Calculated properties

BiSbSeTe2, 2D sheet by HSE12s (remark: doubtful) → conduction band minimum below the vacuum level 4.44 eV